Calculated properties

formula; case; functional; remark; adsorption energy (negative if bound) [eV]
SiH2Cl2/hydroxylated anatase TiO2(001), terminal OH density 4.7 nm⁻²; coverage 0.78 × 10¹⁴ cm⁻², molecular state; HSE06-D3//r²SCAN+rVV10; "not checked against measurements; partly dissociated, with a bond stretched by over 18%; the real surface's reconstruction is left out"; -0.89